Calculated properties

compound	symmetry	theory	result
Ag₅LiBr₂Cl₄	Amm2	r2SCAN+rVV10	nearest neighbours (Li–Cl) 2.34 Å; nearest neighbours (Ag–Cl) 2.53 Å; nearest neighbours (Ag–Br) 2.72 Å
VMnLa₂S₆	P2₁/c	DFT (r2SCAN)	nearest neighbours (Mn–S) 2.37 Å; nearest neighbours (V–S) 2.39 Å; nearest neighbours (La–S) 2.88 Å